According to r2SCAN ΔSCF on HSE06 geometries, a Ga atom (bonded to 3 N at 1.94 Å; 2.0 Å from the defect's centre; 6.0 Å into the Al0.25Ga0.75N from the interface at the Ga face (0001) of Al0.25Ga0.75N) at an N vacancy (charge +1; 6.1 Å into the Al0.25Ga0.75N from the interface at the N face (000-1) of Al0.25Ga0.75N) in a stack of Al2O3 on Al0.25Ga0.75N(0001) (remark: atoms' shifts narrowly missed their lab check; one small model of the interface; the glass has partly ordered) has a core-level Ga 2p binding-energy shift (relative to the same atom without the defect) of 0.53 eV.

According to HSE06 ΔSCF on r2SCAN geometries, a Ga atom (with a share of the trapped electrons; neighbours O at 1.85, 1.88 and 1.93 Å; nearest metal In at 2.56 Å; 4.25 Å from the defect) at interstitial H (charge -1; as a hydroxyl; nearest metals In at 2.7 Å, In at 2.7 Å, In at 2.7 Å, Ga at 2.8 Å and In at 3.2 Å) in amorphous In-Ga oxide (In:Ga = 3:1) (remark: not checked against measurements; a learned potential made the glass; metals trap two of the electrons, and in HSE06 such forms are almost never as stable as charge +1; includes a lasting rearrangement of the glass; without the cell's charged background, about 0.2 eV higher per unit of positive charge) has a core-level Ga 2p binding-energy shift (relative to its element's mean in the defect-free film) of -0.19 eV.

According to r2SCAN ΔSCF, a Ga atom (neighbours O at 1.80, 1.86 and 1.97 Å; H at 1.56 Å; nearest metal Zn at 2.78 Å; 1.56 Å from the defect) at interstitial H (charge -1; as H on metal; nearest metals Ga at 1.6 Å, Zn at 2.4 Å, Ga at 3.3 Å, Zn at 3.4 Å and Zn at 3.5 Å) in low-density amorphous InGaZnO₄ (4.75 g/cm³) (remark: not checked against measurements; a learned potential made the glass; usually not the lowest form at this charge; without the cell's charged background, about 0.2 eV higher per unit of positive charge) has a core-level Ga 2p binding-energy shift (relative to its element's mean in the defect-free film) of -0.43 eV.

According to HSE06 ΔSCF on r2SCAN geometries, a Ga atom (neighbours O at 1.80, 1.84 and 1.93 Å; H at 1.58 Å; nearest metal Zn at 2.95 Å; 1.58 Å from the defect) at an O vacancy holding one H (charge +1; as H on metal; the missing O was bonded to 1 In, 1 Ga and 2 Zn; nearest metals Ga at 1.7 Å, Zn at 2.1 Å, In at 2.5 Å, Zn at 2.8 Å and Zn at 3.5 Å) in amorphous In-Ga-Zn oxide (In:Ga:Zn = 4:2:3) (remark: not checked against measurements; a learned potential made the glass; without the cell's charged background, about 0.2 eV higher per unit of positive charge) has a core-level Ga 2p binding-energy shift (relative to its element's mean in the defect-free film) of 0.38 eV.

According to HSE06 ΔSCF on r2SCAN geometries, a Ga atom (neighbours O at 1.80, 1.84 and 1.91 Å; H at 1.65 Å; nearest metal Zn at 3.15 Å; 1.65 Å from the defect) at an O vacancy holding one H (charge -1; as H on metal; the missing O was bonded to 2 In, 1 Ga and 1 Zn; nearest metals Ga at 2.0 Å, In at 2.2 Å, In at 2.2 Å, Zn at 2.3 Å and In at 3.4 Å) in amorphous oxide with a metal composition of In:Ga:Zn = 5:1:3 (remark: not checked against measurements; a learned potential made the glass; it may ionize in a larger cell; metals trap two of the electrons, and in HSE06 such forms are almost never as stable as charge +1; without the cell's charged background, about 0.2 eV higher per unit of positive charge) has a core-level Ga 2p binding-energy shift (relative to its element's mean in the defect-free film) of -0.24 eV.

According to HSE06 ΔSCF on r2SCAN geometries, a Ga atom (with a share of the trapped electrons; neighbours O at 1.89, 2.01 and 2.05 Å; nearest metal Zn at 2.41 Å; 2.92 Å from the defect) at interstitial H (charge -1; as a hydroxyl; nearest metals Ga at 2.4 Å, Zn at 2.4 Å, Ga at 2.7 Å, Ga at 2.8 Å and Ga at 2.8 Å) in Ga-Zn-O in the amorphous phase (Ga:Zn at. ratio 1:1) (remark: not checked against measurements; a learned potential made the glass; metals trap two of the electrons, and in HSE06 such forms are almost never as stable as charge +1; includes a lasting rearrangement of the glass; without the cell's charged background, about 0.2 eV higher per unit of positive charge) has a core-level Ga 2p binding-energy shift (relative to its element's mean in the defect-free film) of -0.78 eV.

At the HSE06 ΔSCF on r2SCAN geometries level, a Ga atom (with a share of the trapped electrons; neighbours O at 1.88, 1.91 and 1.95 Å; nearest metal Ga at 2.51 Å; 3.58 Å from the defect) at interstitial H (charge -1; as a hydroxyl; nearest metals Ga at 2.4 Å, Ga at 2.6 Å, Ga at 2.7 Å, Ga at 2.8 Å and Ga at 2.9 Å) in amorphous form of Ga₂O₃ (remark: not checked against measurements; a learned potential made the glass; metals trap two of the electrons, and in HSE06 such forms are almost never as stable as charge +1; includes a lasting rearrangement of the glass; without the cell's charged background, about 0.2 eV higher per unit of positive charge) shows a core-level Ga 2p binding-energy shift (relative to its element's mean in the defect-free film) of -0.22 eV.

At the HSE06 ΔSCF on r2SCAN geometries level, a Ga atom (neighbours O at 1.78, 1.84 and 1.89 Å; H at 1.71 Å; nearest metal Zn at 2.98 Å; 1.71 Å from the defect) at an O vacancy holding one H (charge -1; as H on metal; the missing O was bonded to 1 In and 2 Ga; nearest metals Ga at 1.9 Å, In at 2.0 Å, Ga at 2.7 Å, Zn at 3.1 Å and Zn at 3.3 Å) in amorphous In-Ga-Zn oxide (In:Ga:Zn = 2:1:1) (remark: not checked against measurements; a learned potential made the glass; it may ionize in a larger cell; metals trap two of the electrons, and in HSE06 such forms are almost never as stable as charge +1; without the cell's charged background, about 0.2 eV higher per unit of positive charge) shows a core-level Ga 2p binding-energy shift (relative to its element's mean in the defect-free film) of 0.24 eV.

At the r2SCAN ΔSCF level, a Ga atom (neighbours O at 1.83, 1.89 and 1.89 Å; H at 1.62 Å; nearest metal Zn at 3.13 Å; 1.62 Å from the defect) at an O vacancy holding one H (charge -1; as H on metal; the missing O was bonded to 1 In, 1 Ga and 1 Zn; nearest metals Ga at 1.8 Å, Zn at 2.1 Å, In at 2.7 Å, In at 3.0 Å and Zn at 3.0 Å) in amorphous In-Ga-Zn oxide (In:Ga:Zn = 5:1:6) (remark: not checked against measurements; a learned potential made the glass; it may ionize in a larger cell; metals trap two of the electrons, and in HSE06 such forms are almost never as stable as charge +1; includes a lasting rearrangement of the glass; without the cell's charged background, about 0.2 eV higher per unit of positive charge) shows a core-level Ga 2p binding-energy shift (relative to its element's mean in the defect-free film) of 0.52 eV.

At the PBEsol ΔSCF on r2SCAN geometries level, the complex formed by N on the As site and interstitial H in zincblende GaAs (charge +1, atom: Ga with 1 N at 2.07 Å and 3 As at 2.44 to 2.51 Å, 2.1 Å from the defect) (remark: such values missed their lab check, which had only other elements; one k-point can split like atoms by about 0.3 eV) shows a core-level Ga 2p binding-energy shift (relative to the perfect crystal) of 0.47 eV.

At the LAK ΔSCF on r2SCAN geometries level, a Ga atom (with a share of the trapped electrons; neighbours O at 1.91, 1.92 and 1.94 Å; nearest metal Ga at 2.40 Å; 2.02 Å from the defect) at an O vacancy holding one H (charge -1; as H on metal; the missing O was bonded to 2 Ga and 1 Zn; nearest metals Ga at 1.3 Å, Ga at 2.0 Å, Zn at 2.1 Å, Ga at 3.1 Å and Ga at 3.3 Å) in Ga-Zn-O in the amorphous phase (Ga:Zn at. ratio 2:1) (remark: not checked against measurements; a learned potential made the glass; metals trap two of the electrons, and in HSE06 such forms are almost never as stable as charge +1; without the cell's charged background, about 0.2 eV higher per unit of positive charge) shows a core-level Ga 2p binding-energy shift (relative to its element's mean in the defect-free film) of -0.18 eV.

At the r2SCAN ΔSCF level, a Ga atom (with a share of the trapped electrons; neighbours O at 1.87, 1.88 and 1.89 Å; nearest metal Ga at 2.55 Å; 1.83 Å from the defect) at an O vacancy (charge 0; the missing O was bonded to 2 Ga and 1 Zn; nearest metals Ga at 1.5 Å, Ga at 1.8 Å, Ga at 3.2 Å, Zn at 3.3 Å and Zn at 3.4 Å) in amorphous oxide with a metal composition of In:Ga:Zn = 1:1:2 (remark: not checked against measurements; a learned potential made the glass; includes a lasting rearrangement of the glass) shows a core-level Ga 2p binding-energy shift (relative to its element's mean in the defect-free film) of -0.60 eV.

At the r2SCAN ΔSCF level, a Ga-vacancy complex in diamond cubic Si (charge +1, atom: Ga with 3 Si at 2.37 Å, part of the defect) (remark: such values missed their lab check, which had only other elements; one k-point can split like atoms by about 0.3 eV) shows a core-level Ga 2p binding-energy shift (relative to Ga on Si's site at charge -1) of 1.37 eV, an initial-state part of the Ga 2p shift (relative to Ga on Si's site at charge -1) of 1.30 eV and a final-state (screening) part of the Ga 2p shift (relative to Ga on Si's site at charge -1) of 0.07 eV.

According to HSE06 ΔSCF on r2SCAN geometries, a Ga atom (neighbours O at 1.85, 1.91, 1.93, 1.95 and 1.96 Å; nearest metal Ga at 2.94 Å; 2.54 Å from the defect) at interstitial H (charge +1; as a hydroxyl; nearest metals Ga at 2.5 Å, Ga at 2.6 Å, In at 2.7 Å, In at 3.0 Å and In at 3.0 Å) in In-Ga-O in the amorphous phase (In:Ga at. ratio 1:1) (remark: not checked against measurements; a learned potential made the glass; without the cell's charged background, about 0.2 eV higher per unit of positive charge) has a core-level Ga 2p binding-energy shift (relative to its element's mean in the defect-free film) of -0.19 eV.

According to r2SCAN ΔSCF, a Ga atom (neighbours O at 1.79, 1.82, 1.83 and 1.90 Å; nearest metal Zn at 3.16 Å) in amorphous oxide with a metal composition of In:Ga:Zn = 3:1:1 (no defects, quench #4) (remark: not checked against measurements; a learned potential made the glass) has a core-level Ga 2p binding-energy shift (relative to its element's mean in the defect-free film) of -0.17 eV.

At the HSE06 ΔSCF on r2SCAN geometries level, the metal atom (of those within 4 Å) whose 1s level changes most at interstitial H (charge +1) in amorphous oxide with a metal composition of In:Ga:Zn = 1:4:1 (remark: not checked against measurements; a learned potential made the glass; without the cell's charged background, about 0.2 eV higher per unit of positive charge; some sites include a lasting rearrangement of the glass) shows a core-level Ga 2p binding-energy shift (relative to its element's mean in the defect-free film, mean over 7 sites where that is Ga) of 0.23 eV, a core-level Ga 2p binding-energy shift (relative to its element's mean in the defect-free film, lowest of 7 sites where that is Ga) of -0.07 eV and a core-level Ga 2p binding-energy shift (relative to its element's mean in the defect-free film, highest of 7 sites where that is Ga) of 0.48 eV.